GGA-PBEsol run on ZnV₄C₂S in P6̄m2 finished: elastic stiffness c33 = 290.3 GPa, elastic stiffness c44 = 132.6 GPa, ν (Hill average) = 0.229, aggregate compressional wave velocity VP = 7.693 km/s, polycrystalline shear wave velocity = 4.563 km/s, Debye temperature from elastic constants = 671.2 K
HSE run on Ta₂GeC in P6₃/mmc finished: elastic stiffness c33 = 334.4 GPa, elastic stiffness c44 = 199.9 GPa, ν (Hill average) = 0.275, aggregate compressional wave velocity VP = 5.429 km/s, polycrystalline shear wave velocity = 3.023 km/s, Debye temperature from elastic constants = 415.1 K
HISS run on AuLaN in P4/nmm finished: elastic stiffness c33 = 199.4 GPa, elastic stiffness c44 = 54.48 GPa, ν (Hill average) = 0.282, aggregate compressional wave velocity VP = 4.340 km/s, polycrystalline shear wave velocity = 2.392 km/s, Debye temperature from elastic constants = 301.1 K
HSE run on LaNiAl4Ge2 in R-3m finished: elastic stiffness c33 = 172.6 GPa, elastic stiffness c44 = 52.72 GPa, ν (Hill average) = 0.234, aggregate compressional wave velocity VP = 5.902 km/s, polycrystalline shear wave velocity = 3.479 km/s, Debye temperature from elastic constants = 426.7 K
GGA-PBEsol run on CaRbCO₃F in P6̄m2 finished: elastic stiffness c33 = 107.3 GPa, elastic stiffness c44 = 20.50 GPa, ν (Hill average) = 0.292, aggregate compressional wave velocity VP = 5.307 km/s, polycrystalline shear wave velocity = 2.877 km/s, Debye temperature from elastic constants = 389.0 K
GGA-PBEsol run on ZnSr₂Te₂F₂ in P4̄m2 finished: elastic stiffness c33 = 62.31 GPa, elastic stiffness c44 = 29.56 GPa, ν (Hill average) = 0.276, aggregate compressional wave velocity VP = 3.955 km/s, polycrystalline shear wave velocity = 2.200 km/s, Debye temperature from elastic constants = 255.4 K
GGA-PBEsol run on SnPb₂STe₂ in P3m1 finished: elastic stiffness c33 = 69.52 GPa, elastic stiffness c44 = 46.30 GPa, ν (Hill average) = 0.261, aggregate compressional wave velocity VP = 3.371 km/s, polycrystalline shear wave velocity = 1.917 km/s, Debye temperature from elastic constants = 204.5 K
GGA-PBEsol run on YNiCdSi2 in I-4m2 finished: elastic stiffness c33 = 212.2 GPa, elastic stiffness c44 = 70.22 GPa, ν (Hill average) = 0.276, aggregate compressional wave velocity VP = 5.643 km/s, polycrystalline shear wave velocity = 3.138 km/s, Debye temperature from elastic constants = 406.3 K